Simulation summary

Compound & Space group & Theory & Remark & ΔEf [eV atom⁻¹] \\
\hline
Cs2SnBrCl3I2 & Cm & DFT (r2SCAN) & - & -1.5 \\
W6Ni7 & R-3m & DFT (r2SCAN) & - & 0.0 \\
Co3N2 & I4/mmm & RPA@PBEsol & doubtful: it includes the strain energy of another functional's geometry & 0.4 \\
Hf2FeIn & P4/mmm, No. 123 & WC & doubtful: it includes the strain energy of another functional's geometry & -0.2 \\
U2PdC2 & I4/mmm, No. 139 & DFT (PBEsol) & - & -0.1 \\
NaCa3Ta2O9 & P-3m1, No. 164 & hybrid DFT (HSE06) & - & -2.6 \\
AgBiF4 & Pmn21, No. 31 & PET-MAD-S 1.6 (machine-learned potential) & - & -2.1 \\
Sc3Cu2Zn & P4/mmm, No. 123 & DFT (r2SCAN) & - & -0.3 \\
LuSeCl & Pmmn, No. 59 & r2SCAN+D3(BJ) & - & -2.3 \\
Pb2Zn3SeTe4 & I4mm, No. 107 & MACE-MPA-0 (machine-learned potential) & - & -0.2 \\
Sc4Ge2N & I4/mmm, No. 139 & hybrid DFT (HSE06) & doubtful: it includes the strain energy of another functional's geometry & -1.2 \\
Sc4AsO4 & I4/m, No. 87 & DFT (PBEsol) & - & -2.9 \\
LuPd2Sb & Fm-3m, No. 225 & DFT (PBEsol) & - & -0.8 \\
Ta7Ni & Pm-3, No. 200 & hybrid DFT (HSE06) & - & 0.0 \\
ScSb2 & P4/nmm, No. 129 & DFT (PBEsol) & - & -0.6 \\
SrMg2Ag4 & I4/mmm, No. 139 & PET-OMat-S (machine-learned potential) & - & -0.3 \\
ordered Sr2AsCl0.5Br0.5 & P1, No. 1 & WC & doubtful: it includes the strain energy of another functional's geometry & -1.8 \\
YOs2GeP & I4mm & hybrid DFT (HSE06) & - & -0.8 \\
La2Au3Sn6 & I4mm, No. 107 & PET-OMat-S (machine-learned potential) & - & -0.5 \\
La3RhAl3Sn2 & P-62m, No. 189 & DFT (r2SCAN) & - & -0.8 \\
BeMg4Se3Te2 & Imm2, No. 44 & DFT (PBEsol) & - & -0.9 \\
Te2I & C2/m, No. 12 & PBEsol+D3 & - & -0.2 \\
Ga2TeSe & P-6m2 & PET-OMat-S+D3(BJ) (machine-learned potential) & - & -0.4 \\
KZn4As3 & P4/mmm, No. 123 & SCAN & doubtful: it includes the strain energy of another functional's geometry & -0.3 \\